Calculated properties

## ordered AlP0.25As0.75 in Pmm2, no. 25, at the lattice parameters of Ga4PAs3
TPSS results
remark: doubtful
hole mass (harmonic mean over directions): 0.311 m_e

## InAlO3 in R32, no. 155, (11-20) in-plane biaxial strain of +1.6%
r2SCAN meta-GGA results
theoretical smallest direct gap: 3.358 eV

## ordered BaSn0.5Ge0.5F4 in P4mm, no. 99
PET-MAD-S 1.6 (machine-learned potential) results
remark: doubtful: it includes the strain energy of another functional's geometry
formation energy: -3.30 eV per atom

## MgHfO3 in P4mm
DFT-LDA results
formation energy: -3.24 eV per atom

## ScMnO3 in P63/mmc
SevenNet-l3i5 (machine-learned potential) results
volume: 11.6 Å³ per atom

## ZrTaC2 in R-3m, no. 166
GGA-PBE results
volume: 12.1 Å³ per atom

## NbOBrI, nanosheet
r2SCAN meta-GGA results
theoretical smallest direct gap: 1.179 eV

## In2GaAlSb4 in P3m1
GGA-PBEsol results
volume: 31.7 Å³ per atom

## Al4Se3 in R-3m, no. 166
PW91 results
remark: doubtful: it includes the strain energy of another functional's geometry
formation energy: -0.38 eV per atom

## alpha-cesium lead chloride, (001) in-plane biaxial strain of +0.8%
HSE06@PBE results
theoretical smallest direct gap: 2.819 eV

## KCuIn in F-43m, no. 216
GGA-PBE results
volume: 30.2 Å³ per atom

## SnCoPF in P4/mmm
GGA-PBE results
lowest optical phonon at the zone centre (negative if imaginary): -119.9 cm⁻¹

## α-quartz SiO2 in P3221
PBE+D2 results
remark: doubtful: it includes the strain energy of another functional's geometry
energy relative to the C2/c structure: -15.33 meV/atom

## ordered Sn0.5Ge0.25Si0.25Te2 in Pmmm, no. 47
GGA-PBE results
volume: 33.5 Å³ per atom

## Os2AuZn4Ga in R-3m
GGA-PBE results
density: 12.88 g/cm³
mean distance to the nearest neighbour: 2.638 Å
lattice constant a: 4.357 Å
mean distance from the Au site to its 8 nearest neighbours: 2.660 Å

## chromium(III) oxychloride, nanosheet
DFT-LDA results
ionization potential: 5.46 eV

## tetragonal zirconia
GLLB-SC results
mean electron effective mass: 1.02 electron masses

## Ge5Si9 in Cm, no. 8
GGA-PBE results
mean electron effective mass: 0.26 electron masses

## Ta2O5 in Pmmn, -0.75% biaxial strain in the (100) plane
GGA-PBE results
mean electron effective mass: 0.42 electron masses

## Ti3VSi8 in Amm2, no. 38, (001) in-plane biaxial strain of -1.6%
RPBE results
theoretical band gap: 0.00 eV

## CeNi5 in P6/mmm, no. 191, at 12 GPa, initial structure Cccm
r2SCAN meta-GGA results
net magnetic moment: 0.16 μB per atom

## HgV2P4O14 in P-1, no. 2, (010) in-plane biaxial strain of -2%
r2SCAN meta-GGA results
largest spin moment on one atom: 1.824 μB

## ordered Hf0.375Ti0.625N in Pmmm, no. 47, +1.6% [100] uniaxial strain
GGA-PBE results
lattice constant a: 4.449 Å
lattice constant b: 4.377 Å
lattice constant c: 8.744 Å
density: 8.649 g/cm³
mean distance to the nearest neighbour: 2.152 Å
shortest distance from Hf to its first shell of neighbours: 2.151 Å

## Sc3InN4 in C2/m, C2/m order with 46% unlike pairs
GGA-PBEsol results
volume: 11.5 Å³ per atom